We ran transition-state theory on optB88-vdW//r2SCAN+rVV10 on bis(1-dimethylamino-2-propoxo)copper adsorbed on a-SiO$_2$ slab with 4.1 surface OH per nm² (1.45 nm² supercell, gas pressure 10 Pa) (remark: not checked against measurements; one patch of a glass that a learned potential made; the slab has a lower form) and found that its log10(equilibrium coverage) of the molecularly adsorbed species at 250 °C, as a fraction of sites and with reactions neglected is 0.0.